DFT results

When ordered MgTe0.5Se0.5 (No. 123) is calculated with RPA@r2SCAN, the energy of mixing from MgSe and MgTe in the Fm-3m structure is 59.78 meV/atom. When Ge substituting for Si in Sr2RuRhSi2 (P-4m2) (12.5% Ge) is calculated with PBEsol, the lattice constant a is 4.180 Å, the lattice constant c is 7.782 Å, the mean distance from the doped site to its 4 nearest neighbours is 2.479 Å and the change in volume per atom is 0.515 %. We ran r2SCAN+D3(BJ) on V(Se)⁰ (site 2 of 7) in ordered HfS0.25Se1.75 (No. 156) (36-atom cell) and found that its mean outward shift of the defect site's first shell of neighbours is 0.321 Å and its largest shift of a host atom is 0.345 Å. When Pd(Cu) in IrCoCuSi (No. 216) (1 in 8) is calculated with r2SCAN, the substitution energy is 1.2 eV.